Formula  Space group  System  Method  N(E) within ~0.4 eV of EF [states/eV per atom]  Largest on-site spin moment [μ_B]
ZrV₂SnSe₈  P3̄m1  AFM, alternating (0001) planes  LDA  0.530  1.280